Calculated properties

formula & symmetry & functional & ΔH$_f$ [eV/atom] & experiment \\
\hline
moissanite-6H (SiC) & - & PBE & -0.3 & formation enthalpy -65.2 kJ/mol (6H, 298 K) \\
MgReN$_2$ & P6$_3$/mmc & r2SCAN & -0.5 & - \\
Co4HfAl3 & Im-3m & PBE & -0.5 & - \\
InBNAs & R3m & LDA & -0.2 & - \\
BaSO$_3$ & P2$_1$/m & SevenNet-0 (machine-learned potential) & -2.2 & formation enthalpy -282.6 kcal/mol, or -2.451 eV/atom (298 K) \\
Al$_3$PAs$_2$ & I$\bar{4}$m2 & PET-MAD-S 1.6 (machine-learned potential) & -0.6 & - \\
WMo$_2$Si$_6$ & C222 & PET-OMat-S (machine-learned potential) & -0.4 & - \\
NbMo & P2/m & PBEsol & -0.1 & - \\